Q: What does PBE+U give for InFe<sub>2</sub>GaO<sub>6</sub> (P-3m1, trigonal) (non-spin-polarized) (remark: doubtful: it includes the strain energy of another functional's geometry)?
A: The energy relative to the ferromagnetic start is 2588 meV per Fe atom.

Task: estimate the PBEsol0 result for Ag<sub>2</sub>CdGeSe<sub>4</sub> (P1, triclinic).
Answer: calculated band gap 1.29 eV